Simulation summary

FrKTl2Cl8 (I-4) by r²SCAN+rVV10 => shortest Tl–Cl bond length 2.46 angstrom, shortest K–Cl bond length 3.26 angstrom, shortest Fr–Cl bond length 3.45 angstrom
CuReF6 (P-1) by r²SCAN => electron density-of-states effective mass 7.3 m₀, effective density of states in the conduction band at 300 K 4.9e+20 cm⁻³, separation between the lowest conduction band and the next one of the same spin 1.68 eV, mh* 9.9 m₀, density-of-states mass md* for holes 13 m₀, valence band effective density of states Nv at 300 K 1.1e+21 cm⁻³
Rb2B2S7 (C2/c) by r²SCAN+rVV10 shifted to the HSE06 gap => photon energy hν at the 1 per micron onset of direct absorption 3.98 eV, theoretical excess of the optical onset over the energy gap 0.15 eV, photon energy hν at the 10 per micron onset of direct absorption 4.48 eV, coefficient of direct absorption for 589 nm light 0.00 per μm, η_max of an ideal 0.5 μm thick solar cell (direct transitions only) 0.0 %
Sc6Ru2Al (Immm) by r²SCAN => unscreened Drude plasma frequency ħω_p 1.66 eV, lowest volume plasmon energy Ep 12.62 eV, −Re(ε)/Im(ε) at a wavelength of 633 nm 0.11, solar absorptivity of the opaque material 41 %, luminous transmittance T_lum for a 10 nm thin film 23 %, hyperbolic bandwidth 0.00 eV
NaReH2Cl8 (P-1) by r²SCAN+rVV10 => 5d-projected electron count per Re site in the occupied bands 4.8, normalized first moment of the occupied Re 5d projected density of states about the VBM -3.81 eV, 1s-projected electron count per H site in the occupied bands 0.4, normalized first moment of the occupied H 1s projected density of states about the VBM -6.06 eV, 3p-projected electron count per Cl site in the occupied bands 5.3, normalized first moment of the occupied Cl 3p projected density of states about the VBM -2.78 eV
CaSn3Cl8 (R-3m) by r²SCAN+rVV10 => me* 0.84 m₀
Rb3WH7 (Fmm2) by r²SCAN => net spin moment 0.0 μ_B/atom
RbInS2 (C2/c) by r²SCAN+rVV10 shifted to the HSE06 gap => photon energy hν at the 1 per micron onset of direct absorption 3.31 eV, theoretical excess of the optical onset over the energy gap 0.03 eV, photon energy hν at the 10 per micron onset of direct absorption 4.00 eV, coefficient of direct absorption for 589 nm light 0.00 per μm, η_max of an ideal 0.5 μm thick solar cell (direct transitions only) 2.2 %
K2NaAs (P63/mmc) by r²SCAN+rVV10 => distance to the convex hull 0.0 meV atom⁻¹, cohesion energy 2.03 eV per atom, mass density 2.31 g cm⁻³
MnFe2Pd9 (P4/mmm) by r²SCAN => cell volume per atom 15 Å^3/atom
K4Cu3Cl10 (I4/mmm) by r²SCAN => C11 53.1 GPa, C12 18.8 GPa, C13 25.9 GPa, C33 56.9 GPa, C44 11.5 GPa, C66 19.0 GPa
Np(HF2)F4 (C2/m) by r²SCAN+rVV10 => net spin moment 0.2 μ_B/atom
MgIrZnSi (P-6m2) by r²SCAN => optical absorption per unit volume of a small spherical particle in water between 400 and 700 nm 14 μm²/μm³, optical absorption per unit volume of a small spherical particle in water between 700 and 1350 nm 5.2 μm²/μm³
KMn2O4 (P-1) by r²SCAN+U => mean net atomic charge of K from Bader analysis 0.87 e, mean net atomic charge of Mn from Bader analysis 1.89 e, mean net atomic charge of O from Bader analysis -1.16 e
Ba3Y2TcO9 (P-3m1) by r²SCAN => N(EF) 0.15 per eV per atom
Ti2RhCu (I4/mmm) by r²SCAN => product of resistivity and electron mean free path along the least favourable axis 12.4 ×10⁻¹⁶ Ω m², charge-current spin polarization Pj -11 %